Calculated properties

With SevenNet-0 (machine-learned potential), we obtain for Zn3Mn3Se2Te4 [P3m1] an elastic constant C44 of 9.92 GPa, a Poisson's ratio (Hill average) of 0.374, a longitudinal speed of sound in a polycrystal of 3.469 km/s, a transverse speed of sound in a polycrystal of 1.556 km/s and an elastic Debye temperature of 170.2 K. Calculations on Li2MgHgN2 [R3m, #160] with PET-OMat-S (machine-learned potential) yield an elastic constant C44 of 70.30 GPa, a Poisson's ratio (Hill average) of 0.257, a longitudinal speed of sound in a polycrystal of 4.921 km/s, a transverse speed of sound in a polycrystal of 2.813 km/s and an elastic Debye temperature of 405.6 K. Calculations on Pd3Sb [Pm-3m, #221] (on the lattice of Ni3Sb) with GGA-PBEsol yield an elastic constant C44 of 177.9 GPa, a Poisson's ratio (Hill average) of 0.386, a longitudinal speed of sound in a polycrystal of 7.045 km/s, a transverse speed of sound in a polycrystal of 3.035 km/s and an elastic Debye temperature of 440.3 K. With GGA-PBEsol, we obtain for SrCaY4O8 [F-43m] an elastic constant C44 of 58.07 GPa, a Poisson's ratio (Hill average) of 0.335, a longitudinal speed of sound in a polycrystal of 6.242 km/s, a transverse speed of sound in a polycrystal of 3.112 km/s and an elastic Debye temperature of 413.2 K. Calculations on Sr2CoPd3Al4 [P-4m2, #115] with PET-OMat-S (machine-learned potential) yield an elastic constant C44 of 33.18 GPa, a Poisson's ratio (Hill average) of 0.347, a longitudinal speed of sound in a polycrystal of 4.404 km/s, a transverse speed of sound in a polycrystal of 2.132 km/s and an elastic Debye temperature of 263.6 K. Calculations on Ru3Cu2 [R-3m, #166] with SevenNet-l3i5 (machine-learned potential) yield an elastic constant C44 of 32.93 GPa, a Poisson's ratio (Hill average) of 0.381, a longitudinal speed of sound in a polycrystal of 5.102 km/s, a transverse speed of sound in a polycrystal of 2.237 km/s and an elastic Debye temperature of 315.1 K. Calculations on CsSnSb [P6_3mc, #186] with MACE-MPA-0 (machine-learned potential) yield an elastic constant C44 of 11.19 GPa, a Poisson's ratio (Hill average) of 0.265, a longitudinal speed of sound in a polycrystal of 2.535 km/s, a transverse speed of sound in a polycrystal of 1.433 km/s and an elastic Debye temperature of 136.9 K. With MACE-MPA-0 (machine-learned potential), we obtain for La2CoLiC [P4/mmm, #123] an elastic constant C44 of 16.76 GPa, a Poisson's ratio (Hill average) of 0.318, a longitudinal speed of sound in a polycrystal of 4.360 km/s, a transverse speed of sound in a polycrystal of 2.253 km/s and an elastic Debye temperature of 273.3 K. With SevenNet-l3i5 (machine-learned potential), we obtain for Zr6NiGe2 [P-62m, #189] an elastic constant C44 of 45.78 GPa, a Poisson's ratio (Hill average) of 0.365, a longitudinal speed of sound in a polycrystal of 4.974 km/s, a transverse speed of sound in a polycrystal of 2.293 km/s and an elastic Debye temperature of 283.6 K. With PET-OMat-S (machine-learned potential), we obtain for TiMo3V2N6 [P3m1, #156] an elastic constant C44 of 246.5 GPa, a Poisson's ratio (Hill average) of 0.231, a longitudinal speed of sound in a polycrystal of 8.914 km/s, a transverse speed of sound in a polycrystal of 5.271 km/s and an elastic Debye temperature of 818.7 K. With PET-OMat-S (machine-learned potential), we obtain for V4Re [I4/m] an elastic constant C44 of 36.90 GPa, a Poisson's ratio (Hill average) of 0.387, a longitudinal speed of sound in a polycrystal of 5.389 km/s, a transverse speed of sound in a polycrystal of 2.316 km/s and an elastic Debye temperature of 326.0 K. With PET-OMat-S (machine-learned potential), we obtain for IrAl5 [P4/mmm] an elastic constant C44 of 18.82 GPa, a Poisson's ratio (Hill average) of 0.337, a longitudinal speed of sound in a polycrystal of 5.006 km/s, a transverse speed of sound in a polycrystal of 2.480 km/s and an elastic Debye temperature of 330.7 K. Calculations on Co6N [P-31m, #162] with MACE-MPA-0 (machine-learned potential) yield an elastic constant C44 of 80.63 GPa, a Poisson's ratio (Hill average) of 0.290, a longitudinal speed of sound in a polycrystal of 5.882 km/s, a transverse speed of sound in a polycrystal of 3.198 km/s and an elastic Debye temperature of 491.5 K. With MACE-MPA-0 (machine-learned potential), we obtain for MnPd5Sb [P4/mmm, #123] an elastic constant C44 of 68.58 GPa, a Poisson's ratio (Hill average) of 0.330, a longitudinal speed of sound in a polycrystal of 4.460 km/s, a transverse speed of sound in a polycrystal of 2.248 km/s and an elastic Debye temperature of 291.4 K. With r²SCAN, we obtain for Co2In3 [P-3m1, #164] (remark: doubtful) an elastic constant C44 of 53.53 GPa, a Poisson's ratio (Hill average) of 0.260, a longitudinal speed of sound in a polycrystal of 4.438 km/s, a transverse speed of sound in a polycrystal of 2.528 km/s and an elastic Debye temperature of 319.8 K. Calculations on CS2 [P42/mnm] with PET-MAD-S 1.6+D3(BJ) (machine-learned potential) (remark: doubtful: it relaxed to a cell whose proportions differ from the given one's by over 8%) yield an elastic constant C44 of 2.99 GPa and a Poisson's ratio (Hill average) of 0.233.